{"formula": "normal spinel magnesium aluminium oxide", "case": "Ge_{Al} defect", "xc": "r2SCAN", "nearest-neighbour Ge–O distance, charge state +1 [angstrom]": 1.90, "Ge off-site displacement, q = +1 [angstrom]": 0.00}
{"formula": "HfSiO4", "sg": "I41/amd", "case": "Ge on Si's site", "xc": "HSE06", "remark": "this charge state isn't settled", "nearest-neighbour Ge–O distance, charge state 0 [angstrom]": 1.72, "Ge off-site displacement, q = 0 [angstrom]": 0.00, "nearest-neighbour Ge–O distance, charge state -2 [angstrom]": 1.92, "Ge off-site displacement, q = -2 [angstrom]": 0.49}
{"formula": "α-gallium sesquioxide", "sg": "R-3c, no. 167", "case": "Ge_{Ga} defect", "xc": "HSE06", "nearest-neighbour Ge–O distance, charge state +1 [angstrom]": 1.86, "Ge off-site displacement, q = +1 [angstrom]": 0.07}
{"formula": "ZnInGaO4", "sg": "R3m", "case": "Ge on Ga's site", "xc": "HSE06", "nearest-neighbour Ge–O distance, charge state +1 [angstrom]": 1.83, "Ge off-site displacement, q = +1 [angstrom]": 0.00}